Simulation summary

Within hybrid DFT (HSE06), the (010) surface of Ag₂CrGaF₈ (Cmmm) (11.4 Å thick) is found to have a mean distance to the nearest neighbour of 1.977 Å, a distance between the film's outermost nuclei of 10.30 Å and a shortest distance between two atoms of 1.818 Å.
Within DFT-PBEsol, the (100) surface of LaSeCl (Pnma) (11.3 Å thick) is found to have a surface energy of 0.71 J/m².
Neutral V_{Ga} (4-fold site) in Ca₂Pd₄Ga₃Sb (P-4m2) (30-atom cell, μi = μi(pure element)) was studied in hybrid DFT (HSE06) (remark: doubtful: it includes the strain energy of another functional's geometry), where its formation energy equals 0.80 eV.
Within DFT (r2SCAN), Ta_{Hf} in HfIrCu₄ (F-43m) (sublattice concentration 1/4) is found to have a density of states within about 0.4 eV of the Fermi level of 0.542 states/eV per atom.
V substituting for Ti (site 1 of 3) in Ti5RhPd4 (P4/mmm) (1 in 20) was studied in DFT-PBEsol, where its density of states within about 0.4 eV of the Fermi level equals 1.144 states/eV per atom and its largest spin moment on one atom equals 0.987 μB.
Within r2SCAN+D3(BJ), an atomically thin sheet of Sb₂STe₂ (P2/m) (2-layer slab) (remark: doubtful: differences from other cells or methods may come from unequal k-meshes, smearings or other settings) is found to have a cleavage energy of 0.31 J/m².
Within r2SCAN+rVV10, Au₂Ag₆Sb (Immm) is found to have a density of states within about 0.2 eV of the Fermi level of 0.234 states/eV per atom.
Within SOGGA, the (100) surface of MgLaSn (I4/mmm) (4.5 Å thick) is found to have a work function of 3.03 eV.
Within DFT (r2SCAN), the (10-10) surface of LaScCu₄ (P6/mmm) (7.3 Å thick) is found to have a density of states within about 0.2 eV of the Fermi level of 0.739 states/eV per atom.
The (101) surface of Ag2Cu (P4/nmm) (8.2 Å film) was studied in rMS-RPBEl, where its density of states within about 0.2 eV of the Fermi level equals 0.311 states/eV per atom.
Sb substituting for Cr in Cr2Ir (Fd-3m) (1 in 16) was studied in DFT (r2SCAN), where its density of states within about 0.4 eV of the Fermi level equals 0.811 states/eV per atom.
Within DFT (r2SCAN), the (110) surface of HfAgCuIn (F-43m) (11.5 Å thick) (remark: doubtful) is found to have a density of states within about 0.2 eV of the Fermi level of 0.475 states/eV per atom.